First-principles data

r2SCAN gives the (0001) surface of Mg2Ni3P in R-3m (ending in P over Mg and, on the other side, ending in Mg over 3 Ni) an average surface formation energy of 1.42 J/m² and an average of the principal surface stresses (mean of both faces, tension positive) of 2.1 N/m. r2SCAN predicts that a C40 chromium disilicide(101̄0) slab in P6₂22 (terminated by half a layer of Si, with Cr beneath and, on the other side, terminated by half a layer of Si, with Si beneath) has an average surface formation energy of 2.45 J/m² and an average of the principal surface stresses (mean of both faces, tension positive) of 2.9 N/m.